- Ge2 Ir1 Ti2 (P4/mnc, #128), (101) surface plane, 9.6 Å thick: HSE06 calculated bandgap 0.00 eV